Calculated properties

We ran r2SCAN ΔSCF on r2SCAN+rVV10 geometries on a surface Ti atom (bonded to 5 N, and to Cl of the adsorbate; 0.1 Å below the adsorbate-free surface's top heavy atom; one of 3 alike) beside reacted PCl3 (split into Cl2P (on Ti) and Cl (on Ti)) on bare, unpassivated (100) TiN (coverage 0.86 per nm²) (remark: its lab check passed, but had no case like this; its calibration, in a metal, may not carry over; other products may be lower) and found that its Ti 2p3/2 binding energy (referenced to the Fermi level, calibrated to one measured line) is 454.94 eV.